{"compound": "Ti3Ni", "space_group": "Cmcm, #63", "system": "(001) surface plane, film 6.1 angstroms in thickness", "method": "LDA", "electron work function [eV]": 3.99}
{"compound": "CuZr2Sb3", "space_group": "P-4m2, #115", "system": "As_Sb (8-fold site), 1 in every 12 substituted", "method": "PBEsol", "substitution energy [eV]": -0.17}
{"compound": "Ca2Y2Au3", "space_group": "R-3m", "system": "neutral Y vacancy, 28-atom cell", "method": "r2SCAN", "electronic density of states near the Fermi level (within about 0.4 eV) [states/eV per atom]": 0.716}
{"compound": "Pb7S3Se4", "space_group": "C2/m, #12", "system": "neutral Se_S (site 2 of 2), supercell size: 28 atoms", "method": "HSE06", "calculated maximum bandgap in the neighbourhood of the Fermi energy [eV]": 0.795, "calculated gap between the highest occupied and lowest unoccupied levels [eV]": 0.795}
{"compound": "SrPd2In", "space_group": "R-3m", "system": "(10-10) surface, 8.0 Å film", "method": "PBEsol", "electron work function [eV]": 3.35}
{"compound": "Ta3W4", "space_group": "I4/mmm, #139", "method": "EAM (force field)", "compression modulus [GPa]": 252}
{"compound": "NaCuZrTe3", "space_group": "Pnma, #62", "system": "(100) surface plane, film 22.1 angstroms in thickness", "method": "PBEsol", "surface energy γ [J/m2]": 0.19}
{"compound": "Cr4InAlC2", "space_group": "P-6m2, #187", "system": "(11-20) surface plane, film 7.2 angstroms in thickness", "method": "LDA", "remark": "doubtful", "electronic density of states near the Fermi level (within about 0.2 eV) [states/eV per atom]": 0.815, "spin polarization around the Fermi energy [%]": 15.72, "maximum site-projected spin moment [μB]": 2.711}
{"compound": "Hf3NbAl2", "space_group": "P-3m1, #164", "method": "r2SCAN+D3(BJ)", "atomic volume [Å^3/atom]": 18.8}
{"compound": "Pb2SnSe2Te", "space_group": "P-3m1, #164", "system": "neutral V_Se, vs. pure elements, 24 atoms/cell", "method": "r2SCAN", "E_form [eV]": 2.40}
{"compound": "BaMgBiF", "space_group": "P4/nmm, #129", "system": "S_F, 1 in every 8 substituted", "method": "PBEsol", "substitution energy [eV]": 4.08}
{"compound": "CoMoAs2", "space_group": "P6_3/mmc, #194", "system": "(10-10) surface plane, film 8.9 angstroms in thickness", "method": "r2SCAN", "surface energy γ [J/m2]": 1.70}
{"compound": "Ba3LaTe4", "space_group": "Cmmm, #65", "system": "Ca_Ba (site 1 of 2), 1 in every 12 substituted", "method": "r2SCAN+D3(BJ)-ATM+SOC", "remark": "doubtful: it includes the strain energy of another functional's geometry", "substitution energy [eV]": 0.97}
{"compound": "CoNi2Cu4", "space_group": "Immm, #71", "method": "PBEsol", "magnetic moment [μ_B/atom]": 0.30}
{"compound": "Ga2GeO5", "space_group": "Pnnm, #58", "system": "Cd_Ga (6-fold site), 1 in every 8 substituted", "method": "PBEsol+D3(BJ)", "remark": "doubtful", "total magnetization of the cell [μB]": 0.499, "maximum site-projected spin moment [μB]": 0.105}
{"compound": "CaMg4Pd2", "space_group": "P4_2/mnm, #136", "method": "r2SCAN", "atomic volume [Å^3/atom]": 21.0}